Simulation summary

compound; system; theory; Ga-N(amine) bond order (Wiberg); Wiberg bond order from Ga to the ligand's alcohol OH; WBI_min(Ga–OH2); max Wiberg BO for Ga–aqua bonds
[Ga(C₂H₇NO)(H₂O)₄]3+ cation in aqueous media; "octahedral, singlet, ligand bound by 1 alcohol OH and 1 amine N, protonated at coordinated alcohol O; ligand, in any protonation state: ethanolamine"; ωB97M-V/SMD//B3LYP-D4 with no outer waters; 0.47; 0.38; 0.39; 0.41